DFT results

Calculations on a random substitutional alloy of MoxV1−xB (x = 0.233) [Cmcm] with DFT-r2SCAN yield a formation energy of -0.83 eV/atom.
With DFT-r2SCAN, we obtain for the (100) surface of L12 Pt3Y [Pm-3m] (top layer a half-occupied layer of Pt, then YPt) a tensile surface stress averaged over directions of 0.8 N/m.
With DFT-HSE06, we obtain for the (10-11) surface of 2H-CuInO2 [P63/mmc] (ending in half a plane of In over O, from the bulk band edges) an electron affinity of 3.22 eV.
With DFT-r2SCAN, we obtain for the (110) surface of cubic LiMg2Tl [Fm-3m] (top layer LiMg2Tl, then LiMg2Tl) a tensile surface stress averaged over directions of 1.3 N/m.